Calculated properties

| compound | system | functional | remark | result |
|---|---|---|---|---|
| gas-phase reaction Zr(MeCp)I3 → Zr(MeCp)I2 + I | - | r²SCAN-D4//PBE0-D3(BJ) | not checked against measurements | ΔH_diss(298 K) of the bond 310.4 kJ/mol |
| non-crystalline In-Zn oxide of metal composition In:Zn = 5:1 | O atom (bonded to 4 In at 2.10 to 2.42 Å), defect-free, melt-quenched sample 1 | HSE06 on r²SCAN geometries | such values missed their lab check; a learned potential made the glass | ¹⁷O quadrupolar coupling constant C_Q 3.13 MHz |